Formula & Space group & Functional & Formation energy [eV/atom] \\
\hline
InHF$_{2}$ & P4/mmm & PBE & -1.56 \\